{"formula": "LaTaNbRu2", "sg": "I-4m2", "xc": "r²SCAN", "lanthanum electric field gradient (V_zz) [×10²¹ V/m²]": 4.59, "La-site field-gradient asymmetry parameter": 0.00, "unsigned quadrupole coupling constant (QCC) of La [MHz]": 22.8, "La NQR frequency ν_NQR (highest line) [MHz]": 4.90, "tantalum electric field gradient (V_zz) [×10²¹ V/m²]": 26.7, "Ta-site field-gradient asymmetry parameter": 0.00}
{"formula": "Ag3HS2", "sg": "R-3m", "xc": "r2SCAN shifted to the HSE06 gap", "refractive index at 589 nm (E ⊥ c)": 2.55, "n_c(589 nm)": 2.91}
{"formula": "Ba2Mg4In3Al", "sg": "P-4m2", "xc": "r²SCAN", "Ba-5d N(E_F) per eV per Ba atom": 0.71, "In-5s N(E_F) per eV per In atom": 0.035, "In-5p N(E_F) per eV per In atom": 0.89, "Al-3p N(E_F) per eV per Al atom": 0.65}
{"formula": "La3Ni7Si4", "sg": "C2/m", "xc": "r²SCAN", "interband part of Im ε(ω) at a photon energy of 0.5 eV": 63, "interband part of Im ε(ω) at a photon energy of 0.75 eV": 48, "interband part of Im ε(ω) at a photon energy of 1 eV": 36, "interband part of Im ε(ω) at a photon energy of 1.25 eV": 29, "interband part of Im ε(ω) at a photon energy of 1.5 eV": 26, "interband part of Im ε(ω) at a photon energy of 2 eV": 18}